Simulation summary

DFT-PBEsol run on Mn at the Σ9 (114)[1-10] symmetric tilt grain boundary in fcc Rh, one solute atom per 1.23 nm² (remark: the same calculation in r2SCAN missed its lab check) finished: segregation energy at the most stable site, relative to a substitutional site in bulk Rh (negative = favorable segregation) = -0.07 eV
DFT (r2SCAN) run on Mg at the coincidence interface of Rh(111) with Ti-terminated TiN(111), substituting on the most open Rh site, one solute atom per 1.00 nm², matched at 16:13 surface cells, rotated by 13.9°, TiN strained by -0.4% and -0.4% (remark: not checked against measurements; an idealized interface, with no sites tried inside the TiN) finished: E_seg relative to a substitutional site in bulk Rh (negative if bound) = 0.90 eV